Computed values

| crystal | system | functional | remark | result |
|---|---|---|---|---|
| amorphous SiO2 with 4.1 OH per nm² | reaction O-[C5H13O2Si]* + Hf(NMe2)4 → O-Hf(NMe2)3* + [C5H13O2Si]NMe2 (Hf(NMe2)4 = tetrakis(dimethylamido)hafnium) at a full inhibitor layer of trimethoxy(propyl)silane (bound by Si(nPr)(OMe)3 + H* → SiC5H13O2* + CH4O; 2.8 per nm²), less one molecule per cell,, 1.45 nm² cell | r²SCAN+rVV10 | not checked against measurements; one patch of a glass that a learned potential made; the slab has a lower form | energy change of reaction from isolated reactants to adsorbed products -0.16 eV; ΔE_rxn (separated reactants → separated products) -0.58 eV |
| clean Ru(0001) surface | reaction HexSH → C6H13S* + H* (HexSH = hexanethiol), 1.01 nm² supercell, gas pressure 10 Pa | transition-state theory on rev-vdW-DF2//r²SCAN+rVV10 | this method missed its lab check on sticking probabilities; an upper limit; no saddle was found | base-10 logarithm of the reactive sticking coefficient, 250 °C 0.0 |
| wurtzite AlN with B on 16.7% of the cation sites | (0001) film at 0% biaxial strain, one quasi-random Al40B8N48 cell, single domain | DFT (LDA) | not checked against measurements | stiffness coefficient C11 431 GPa; stiffness coefficient C12 152 GPa; stiffness coefficient C13 124 GPa; stiffness coefficient C33 399 GPa; stiffness coefficient C44 128 GPa |
| the gas-phase abstraction ZrCl4 + SiCl3 → ZrCl3 + SiCl4 | - | transition-state theory with Eckart tunneling on ωB97M-V//ωB97X-D3(BJ) | not checked against measurements | log10 of the per-collision reaction probability at 100 °C in the high-pressure limit -8.6; log10 of the per-collision reaction probability at 200 °C in the high-pressure limit -7.9; log10 of the per-collision reaction probability at 300 °C in the high-pressure limit -7.5; log10 of the per-collision reaction probability at 400 °C in the high-pressure limit -7.2 |
| interstitial In in amorphous Al3O3N | E_F at midgap | HSE06 on r²SCAN geometries | not checked against measurements; a learned potential made the glass | energetically favoured charge state 1 e |
| a-InGaZnO4 at a low density of 4.75 g/cm³ | O atom (bonded to 1 In and 2 Ga; 2.72 Å from the defect) at an O vacancy (charge 0; the missing O was bonded to 2 In and 1 Ga; nearest metals Ga at 1.6 Å, In at 1.8 Å, In at 2.4 Å, Ga at 3.4 Å and In at 3.6 Å) | LAK on r²SCAN geometries | such values missed their lab check; a learned potential made the glass | electric quadrupole coupling constant C_Q of the O-17 nucleus 5.28 MHz |
| F⁻ + IF4⁺ ion-pair channel of gas-phase IF5 under electron impact | - | PBE0-D3(BJ)//ωB97X-D3(BJ) | not checked against measurements | thermodynamic threshold (T = 0 K) 10.17 eV |
| Si3H8_ad → SiH3SiH2SiH2_ad + H_ad on IrSi (011) (Si-terminated, axes b < a < c) | - | r²SCAN+rVV10//rev-vdW-DF2 | the same calculation in rev-vdW-DF2 missed its lab check; it probably has a faster way to split; no saddle was found on the path; the top lies below the separated reactants or products | E_max(proposed path) − E(adsorbed reactant) -0.04 eV; barrier along the proposed path, relative to the gas-phase reactant -0.74 eV |
| gas-phase reaction Rh(CH2CHCH2)3 → Rh(CH2CHCH2) + CH2CHCH2CH2CHCH2 | - | ωB97M-V//PBE0-D3(BJ) | this method missed its lab check on main-group barriers; the saddle lies below the separated products | enthalpy of activation at 298 K for a single step 120.9 kJ/mol |
| strained H:Si(001)-2×1 (ε_∥ = +1.5%) | neutral Sn atom on Si's site, A_cell = 2.44 nm² | r²SCAN+rVV10 | its k-points omit Γ, so the gap may be too wide | highest occupied level of the slab (with Sn in the top atomic layer, relative to vacuum) -5.00 eV; lowest unoccupied level of the slab (with Sn in the top atomic layer, relative to vacuum) -3.73 eV; highest occupied level of the slab (with Sn in the second atomic layer, relative to vacuum) -5.00 eV; lowest unoccupied level of the slab (with Sn in the second atomic layer, relative to vacuum) -3.73 eV |
| pristine α-Al2O3(0001) | reaction Al(CH3COO)* + CH3COOH(g) → Al(CH3COO)2* + H* (on O) at a top Al atom (originally bonded to 3 O), 1.37 nm² slab cell | rev-vdW-DF2//r²SCAN+rVV10 | not checked against measurements | reaction energy of ligand uptake -3.34 eV |
| non-crystalline In–Ga–Zn oxide with [In]:[Ga]:[Zn] = 2:1:2 | O atom (bonded to 3 In and 1 Zn; 2.75 Å from the defect) at an O vacancy (charge 0; the missing O was bonded to 1 In, 1 Ga and 1 Zn; nearest metals Ga at 1.6 Å, Zn at 1.6 Å, In at 2.0 Å, In at 3.5 Å and Ga at 3.6 Å) | HSE06 on r²SCAN geometries | such values missed their lab check; a learned potential made the glass | electric quadrupole coupling constant C_Q of the O-17 nucleus 2.17 MHz |
| MoCl5(g) + 5/2 HCOOH(g) → Mo(s) + 5/2 CO2(g) + 5 HCl(g) | - | r²SCAN+rVV10//rev-vdW-DF2 | this method missed its lab check, putting depositions too far uphill | reaction energy from total electronic energies 0.95 eV; Gibbs free energy of reaction at 200 °C and 1 bar partial pressure of each gas -1.84 eV; Gibbs free energy of reaction at 300 °C and 1 bar partial pressure of each gas -2.32 eV; Gibbs free energy of reaction at 400 °C and 1 bar partial pressure of each gas -2.81 eV |
| non-crystalline In–Ga–Zn oxide with [In]:[Ga]:[Zn] = 5:1:6 | Zn atom (neighbours O at 1.90, 1.97, 2.00 and 2.17 Å; nearest metal Zn at 2.95 Å; 4.84 Å from the defect) at an O vacancy (charge +1; the missing O was bonded to 1 In, 1 Ga and 1 Zn; nearest metals Ga at 1.8 Å, Zn at 2.1 Å, In at 2.4 Å, Zn at 3.3 Å and Zn at 3.8 Å) | LAK on r²SCAN geometries | not checked against measurements; a learned potential made the glass; it may ionize in a larger cell; the isotropic part lacks core polarization; this form is never the stable one in HSE06 | a_iso(⁶⁷Zn) 17.5 MHz; ⁶⁷Zn hyperfine coupling A_xx (smallest-magnitude principal value) 16.3 MHz; principal value of A(⁶⁷Zn) with the second-largest magnitude 16.6 MHz; principal value of A(⁶⁷Zn) with the largest magnitude 19.5 MHz |
| Ge in place of one Si atom 4.2 Å below the Si-terminated TaSi2(10-12) surface | - | r²SCAN+rVV10 on rescaled rev-vdW-DF2 geometries | the same calculation in rev-vdW-DF2 missed its lab check on pure metals | formation energy of substitutional Ge on the Si site (referenced to the elemental solids) 0.46 eV |
| gaseous ZnClI | - | PBE0-D3(BJ) | - | molecular dipole moment 0.84 D; ε_HOMO -8.12 eV; computed ΔE_HOMO-LUMO 6.33 eV; vibrational zero-point energy 5.2 kJ/mol; absolute entropy at 298 K (standard state) 298 J/(mol K); harmonic IR peak position of the most intense band 464 1/cm |